When the (001) surface plane of MoNi2 (space group I4/mmm, No. 139) (21.5 Å thick film) is calculated with DFT-LDA, the work function Φ is 4.57 eV.
When the (110) surface of WPd2Ag (space group P4/mmm) (5.9 Å film) is calculated with DFT (PBEsol), the work function Φ is 4.75 eV.
We ran EV93 on the (110) surface plane of Rh4Al (space group I4/m, No. 87) (16.9 Å thick film) and found that its work function Φ is 4.10 eV.
When a (111)-oriented slab of YbPb3 (roughly 8 Å in thickness, outermost Pb sites occupied by Sn) is calculated with DFT (PBEsol), the work function Φ is 3.80 eV.